First-principles data

| Crystal | Symmetry | Functional | Remark | Bulk modulus K [GPa] |
|---|---|---|---|---|
| LuIn<sub>3</sub> | Pm-3m | SevenNet-l3i5 (machine-learned potential) | - | 53 |
| Sc3Ga | Pm-3m | optPBE-vdW | - | 64 |
| AgPt2CoAl4 | Cmmm | SevenNet-l3i5 (machine-learned potential) | doubtful: it relaxed to a cell whose proportions differ from the given one's by over 8% | 162 |
| RbKAuAs | P2<sub>1</sub>/m | PET-OMat-S (machine-learned potential) | - | 18 |